crystal & space group & case & observed & functional & calculated widest gap near the Fermi level [eV] & calculated gap between filled and empty levels [eV] \\
\hline
orthorhombic magnesium selenide & Pmmn, orthorhombic & substitutional calcium impurity at the magnesium site (site 2 of 2), sublattice concentration 1/24 & undoped MgSe (zincblende, F-43m): band gap 4.0 eV & DFT-LDA & 2.473 & 2.473 \\